With HSE06 ΔSCF on r2SCAN geometries, we obtain for a metal with a share of the trapped electrons at interstitial H (charge -1; with two electrons trapped on metals) in amorphous multicomponent oxide with In, Ga and Zn cations in a mole ratio of 2:1:2 (remark: not checked against measurements; a learned potential made the glass; most sites may ionize in a larger cell; some sites aren't minima in HSE06; most sites include a lasting rearrangement of the glass; most sites are probably less stable than at charge +1) a 1-sigma scatter of the In 3d core-electron binding energy shift (ΔCEBE) across 34 sites where the atom concerned is indium of 0.27 eV. Calculations on Mg on Hf's site next to Ti on Hf's site in HfO2 (Pca21) (in its lowest form at each charge) with r2SCAN meta-GGA (remark: the pair may not be bound; not checked against measurements) yield a relaxation volume in charge state -3 with the Fermi level at the valence band maximum of 3.5 Å3 and a V_rel (q = -3, EF = CBM) of -1.9 Å3. Calculations on the recoil ejection of Cl from the surface of HCl/Ge(100) at a coverage of 6.3 HCl per nm² (starting from the clean p(2×2) buckled-dimer surface) (kick along the outward normal to the Cl atom, which has 1 Cl-Ge bond to the surface and is outermost, 1.28 nm² cell at 0 K, one trajectory after a recoil of 4.796 eV) with r2SCAN molecular dynamics yield a restoring force F acting on the recoiling Cl atom at 10.31 fs of 2.40 eV/Å, a restoring force F acting on the recoiling Cl atom at 22.77 fs of 2.19 eV/Å, a restoring force F acting on the recoiling Cl atom at 38.17 fs of 1.65 eV/Å, a restoring force F acting on the recoiling Cl atom at 55.77 fs of 0.98 eV/Å, a restoring force F acting on the recoiling Cl atom at 77.77 fs of 0.61 eV/Å and a restoring force F acting on the recoiling Cl atom at 106.37 fs of 0.29 eV/Å. Calculations on O_i point defect near the interface of a-ZrO2 on a-Al2O3 (2.7 Å into the amorphous ZrO2 from interface 1, bonded to 1 Al + 1 O at charge +2, bonded to 3 Al at charge -2) with TASK (remark: one site in one model; the glass itself may hold the carrier; includes a wider rearrangement of the stack; the defect moves or rebonds away from this site; not converged with the cell's size; its depth differs with its charge; the same calculation in HSE06 missed its lab check) yield a thermodynamic transition level ε(0/-2) relative to the valence band maximum of amorphous ZrO2 of 0.84 eV. Calculations on vacancy-mediated migration of Sb in titanium mononitride (Fm-3m, #225) (on Ti's site, paired with a vacancy of Ti) with PBEsol on r2SCAN geometries (remark: not checked against measurements; activation energies built on it missed their lab check) yield an Em (3D) of 3.88 eV and an E_saddle,max (solute hops) − E_min (solute–vacancy pair) of 2.70 eV. Calculations on Sb on Zn's site in ZnTe (F-43m) (net spin 1 μB at charge 0 and 0 μB at charge -1) with r2SCAN meta-GGA yield a mass-weighted displacement ΔQ between charge states 0 and -1 of 12.70 amu^½ Å and a largest single-atom relaxation between charge states 0 and -1 of 1.33 Å. Calculations on F on O's site in amorphous In-Ga-Zn oxide (In:Ga:Zn = 10:1:1) (at an O site originally bonded to Ga at 1.86 Å, Ga at 1.87 Å, Zn at 1.97 Å) with r2SCAN meta-GGA (remark: a learned potential made the glass; not checked against measurements; one site in one model; includes a lasting rearrangement of the glass) yield a Fermi level, counted upwards from the conduction band minimum, at which the ion takes two electrons and parts into a neutral O vacancy and a distant ion (charge +1) of 1.32 eV. Calculations on Li(In) in cubic indium sesquioxide (C2-symmetric In site, charge +1, 1 unpaired electron, no free-carrier scattering, 1e20 defects/cm³, 300 K, relaxation-time approximation) with PBEsol (partly with r2SCAN force constants) + T-matrix and Boltzmann transport (remark: the same calculation in r2SCAN missed its lab check on dopants that give free carriers; the defect's scattering is probably a little low; leaves out scattering by the defect's spin or reorientation) yield a cut-off frequency below which phonon modes account for 50% of the lattice heat conduction of 1.2 THz and a phonon mean free path at 50% cumulative thermal conductivity of 160 nm. Calculations on an isolated Ru adatom at the A-type step (square microfacet) of Au(111) with transition-state theory on PBEsol with r2SCAN+rVV10's prefactor (remark: the same calculation in r2SCAN+rVV10 missed its lab check on barriers; the adatom is metastable, as it's lower once it enters or rearranges the surface) yield a single-path hop rate of a step-attached adatom along the step foot at 25 °C of 0.23 s⁻¹, a single-path hop rate of a step-attached adatom along the step foot at 100 °C of 100 s⁻¹, a single-path hop rate of a step-attached adatom along the step foot at 250 °C of 110000 s⁻¹ and a single-path hop rate of a step-attached adatom along the step foot at 400 °C of 5.5e+06 s⁻¹. With PBEsol on rescaled r2SCAN geometries, we obtain for a suspended (0001)-oriented film, 2.08 nm in thickness, of Pt2Al3 (P-3m1, #164) (20 atomic layers, both faces Al-terminated and cut 0.97 Å above the next Pt layer, 300 K, current along [1-100]) (remark: not checked against measurements) a ballistic conductance normalised to width of 12.4 G₀/nm, a ballistic conductance per unit area of 0.465 ×10¹⁵ S/m², a ballistic conductance per unit area normalised by its bulk value of 0.957 and a fraction of bulk conductivity at the same constant scattering time of 0.930. Calculations on a surface O atom (bonded to H and Zn, and to Hf of the adsorbate; donating an H bond to O; 0.6 Å above the adsorbate-free surface's top heavy atom) beside the adsorbed product of the step O-H* + Hf(NMe2)4 → O-Hf(NMe2)3* + HNMe2 on hydroxylated wurtzite ZnO(0001), with 5.6 bridging OH per nm² (coverage 0.92 per nm²) with r2SCAN on r2SCAN+rVV10 geometries (remark: the slab has an unscreened polarization field; the product may have lower forms) yield a Bader atomic charge q(O) in the electronic ground state of -1.33 e and a Bader atomic charge q(O) in the core-hole final state, hole charge counted of -0.83 e. With r2SCAN+rVV10//rev-vdW-DF2, we obtain for the decomposition step of surface-bound cyclic C(CH2O)CHCHCHCH to cyclic C(CHO)CHCHCHCH plus adsorbed H on Pt(111) (remark: not checked against measurements) a surface reaction energy ΔE, each adsorbate in its own cell of -0.60 eV. Calculations on the band of the symmetric Mo-Cl stretch of Cl bonded to two Mo (one mode per cell) at the reacting site after the step MoCl5 → MoCl4* + Cl* on clean (110) surface of molybdenum (1.1 nm² cell) with DFT (PBEsol) (remark: not checked against measurements; the product may have lower forms) yield an absolute IR intensity A per cell (E-field perpendicular to the surface) of 0.0 km/mol. With r2SCAN+rVV10//rev-vdW-DF2, we obtain for WOF4* → WF4* + O* over Si-terminated tetragonal WSi2(112) in the presence of 3.2 N(CH3)2 per nm² (1.24 nm² cell) (remark: the same calculation in rev-vdW-DF2 missed its lab check on clean surfaces' barriers; the barrier may be too high, as the path starts above the reactants' lowest state; the surface itself rearranges; a lower path, on which other bonds change too, may exist; only an estimate, as no saddle converged; the clean surface's value is doubtful; further bonds break past the saddle) a TS energy shift, covered minus clean surface, gas-referenced of -0.84 eV. With HSE06 hybrid DFT, we obtain for the P(Si)–N(O) center in zircon (ZrSiO4) (in its lowest form at each charge) (remark: not checked against measurements) a ΔE^f (q = 0, hydrostatic, ΔV/V0 = -1.5%) of -10 meV, a ΔE^f (q = 0, hydrostatic, ΔV/V0 = +1.5%) of 7 meV, a formation energy at -2% (001) biaxial strain relative to the unstrained crystal, q = 0 of 38 meV, a formation energy at +2% (001) biaxial strain relative to the unstrained crystal, q = 0 of -62 meV, a ΔE_form (-1% strain, uniaxial stress ∥ [100], q = 0, most stable orientation) of 6 meV and a ΔE_form (+1% strain, uniaxial stress ∥ [100], q = 0, most stable orientation) of -18 meV. With PBEsol on r2SCAN geometries, we obtain for Cd(Ni) in Ni2Al3 (P-3m1, #164) (rich limits set by the pure elements or spontaneous vacancies, ignoring other compounds) (remark: not checked against measurements) a solution energy of Cd under Ni-rich conditions, relative to bulk Cd of 2.49 eV and a solution energy of Cd under Al-rich conditions, relative to bulk Cd of 0.94 eV. With RPBE, we obtain for a single zinc atom on the (211) face of tungsten (remark: the same calculation in r2SCAN+rVV10 missed its lab check on barriers) an activation energy for adatom hopping along the easiest direction of 0.272 eV and an activation energy for surface diffusion by hopping, second-lowest-barrier direction of 0.692 eV. Calculations on substitutional Al_Hf defect at the (010) 180° domain wall of Pca2_1 HfO2 (with the tetragonal pattern kept and the polar layers in register, at -2% biaxial strain across the polar axis, charge -1, defect at (0, 0, 0) of the non-polar parent's cell, one defect per 52 Å² of wall) with r2SCAN on r2SCAN+rVV10 geometries (remark: not checked against measurements; the wall slides freely from some places; the wall is held partway through a step, so it depends on the defects' spacing; uncorrected for its images' field, which can attract the wall) yield a binding energy between defect and domain wall, Eb > 0 for attraction of 0.216 eV. Calculations on substitutional Sn at the Ru site of the Σ5 (310)[001] symmetric tilt grain boundary in CsCl-type RuAl (substituting for Ru 0.6 Å from the boundary plane, one solute atom per 0.84 nm²) with r2SCAN meta-GGA (remark: not checked against measurements) yield an E_seg vs. substitutional solute in bulk RuAl (E_seg < 0: segregation favored) of 0.31 eV. With r2SCAN+rVV10, we obtain for the reaction H(g) → H(surface) on initially bare cubic TaN(100), after adsorbing 20.8 H per nm² (0.77 nm² cell) (remark: not checked against measurements; a rebuilt layer, which a real surface needn't reach; r2SCAN+rVV10's magnetism here may be an artefact; the slab may be too thin; the starting surface has a lower form) an avg. reaction energy, zero to current coverage of -2.81 eV. With r2SCAN on r2SCAN+rVV10 geometries, we obtain for a Si atom (in C4H13N2Si; bonded to H and 2 N, and to Si of the surface) of the adsorbed product of the step Si-H* + SiH(NMe2)3 → Si-SiH(NMe2)2* + HNMe2 on Si0.5Ge0.5(100)-(2×1), with one H on each dimer atom (coverage 0.82 per nm²) (remark: one random arrangement of the alloy; the product may have lower forms) a Bader atomic charge q(Si) in the electronic ground state of 2.37 e, a Bader atomic charge q(Si) in the core-hole final state, hole charge counted of 1.59 e and a core-hole-induced increase in the adsorbate's Bader electron count (overestimates CT) of 0.94. Calculations on Pca2₁ ZrO2 with 6.25% Ga on cation sites, compensated by vacancies on 1.56% of O sites (clamped to the polar phase's (111) plane at +1% biaxial strain, in its own lowest orientation, one quasi-random Zr30Ga2O63 cell) with r2SCAN+rVV10 yield a mean Bader charge on Ga atoms of 2.00 e, a mean Bader charge on Zr atoms of 2.69 e and a mean Bader charge on O atoms of -1.34 e. Calculations on an Al atom (bonded to 4 O at 1.80 to 2.18 Å and 1 S at 2.33 Å; bonded to the added S; 1.5 Å into the amorphous Al2O3 from the interface) at an O vacancy with added S (charge 0; 0.4 Å into the amorphous Al2O3 from the interface) in a stack of amorphous Al2O3 on an amorphous In3GaZn2O8 substrate with PBEsol ΔSCF on HSE06 geometries (remark: atoms' shifts narrowly missed their lab check; one small model of the interface; includes a wider rearrangement of the stack; the frozen core made Al's shifts 12% off in test molecules) yield an Al 2p binding energy shift with respect to the same atom without the defect of -0.10 eV, an initial-state term of ΔEB(Al 2p) relative to the same atom in the defect-free model of 0.18 eV and a ΔEB^final(Al 2p), screening term only, vs. the same atom without the defect of -0.28 eV. Calculations on a Si dangling bond with three Si back-bonds in the near-interface region of Si(001) covered by HfSiO4 (0.6 Å into the Si from interface 1, the upper (001) face of Si against HfSiO4, total charge +1, reaction: Si-H + H in a bond of the channel → bare Si + H2) with HSE06 hybrid DFT (remark: one path at one site in one model; the H2 is bound to the site; the reactants have a lower arrangement; this method missed its lab check) yield an Ea,fwd of 0.78 eV and a ΔE = E_final − E_initial of 0.28 eV. With r2SCAN+rVV10 with HSE06 band edges, we obtain for Bi on Te's site in rhombohedral Sb2Te3 (R-3m) (on the 6c site with 3 Sb neighbours at a mean 3.00 Å, with the pure elements as reservoirs) (remark: an unsure finite-size correction; not checked against measurements) a formation energy with the Fermi level at midgap of 0.21 eV and an equilibrium charge state for a mid-gap Fermi level of -1 e. Calculations on the reaction CH3CH2I* → C2H5* + I* on Ru(0001) precovered with 1.3 DMBD per nm² (1.59 nm² cell, dmbd: 2,3-dimethylbutadiene) with RPBE//rev-vdW-DF2 (remark: further bonds break past the saddle) yield an activation barrier relative to the adsorbed reactant of 0.23 eV and a reverse activation energy relative to the separately adsorbed products of 1.38 eV. With DFT (PBEsol), we obtain for a single Rh adatom at an A step (with a square microfacet) of Al(111) (remark: the adatom is metastable, as it's lower once it enters or rearranges the surface) an E(step foot) − E(terrace) of -1.273 eV. With r2SCAN with semicore states, we obtain for an O atom (bonded to 2 In and 1 Zn at 1.89 to 2.12 Å) in a-InZnO (In:Zn = 5:1) (defect-free, quenched sample 4) (remark: such values missed their lab check; a learned potential made the glass) an electric quadrupole coupling constant C_Q of the O-17 nucleus of 6.37 MHz. Calculations on Ti(OiPr)4 adsorbed on bare GaN(10-10) (coverage 0.55 per nm², intact) with r2SCAN+rVV10 yield an adsorbate net charge from Bader analysis of -0.11 e and a shift in the local vacuum level above the surface upon adsorption of -0.85 eV. Calculations on the step NH2* + O* → NH* + OH* on the η2-CuAl(001) surface terminated by Al/Cu (setting b < c < a) with harmonic transition-state theory on optB88-vdW//rev-vdW-DF2 (remark: the same calculation in rev-vdW-DF2 missed its lab check on barriers) yield a common logarithm of the rate constant of the forward reaction in s⁻¹ per site, at 200 °C and unit coverages of 1.5, a common logarithm of the rate constant of the forward reaction in s⁻¹ per site, at 300 °C and unit coverages of 3.5, a common logarithm of the rate constant of the forward reaction in s⁻¹ per site, at 400 °C and unit coverages of 4.9 and a log10 kb (s⁻¹ per site, unit coverages) at 300 °C of 9.4. Calculations on gaseous TaCl4(OMe) (name: tetrachloro(methoxo)tantalum) with CCSD(T)//ωB97X-D3(BJ) (remark: not checked against measurements) yield a vertical ionization energy of 10.80 eV, an adiabatic ionisation energy of 9.85 eV, a vertical electron affinity EA_v of 1.23 eV, an electron affinity E(optimized neutral) − E(optimized anion) of 2.11 eV and a first VDE of the corresponding monoanion of 2.38 eV. Calculations on initially bare NiAl(110), after adsorbing 17.3 F per nm² (0.92 nm² cell) with r2SCAN+rVV10 (remark: a rebuilt layer, which a real surface needn't reach) yield a Q_Bader (mean, before modification) of surface Al that ends up bonded to 3 added F of 1.51 e, a post-modification mean Bader charge of surface Al bound to 3 added F of 2.22 e, a mean Al–Ni back-bond length before modification, for back bonds that stay intact, surface Al bonded to 3 of the added F of 2.504 Å and a ⟨d(Al–Ni)⟩ of the intact back bonds after modification for surface Al bonded to 3 of the added F atoms of 2.444 Å.